Simulation summary

Crystal & Symmetry & Theory & Remark & Energy relative to the composition-weighted average of GaAl$_{2}$PAs$_{2}$ and GaAl$_{2}$PSb$_{2}$ in their Cm forms [meV per atom] \\
\hline
Ga$_{2}$Al$_{4}$P$_{2}$Sb$_{3}$As & P1, triclinic & HSE06 & doubtful: it includes the strain energy of another functional's geometry & 6.830 \\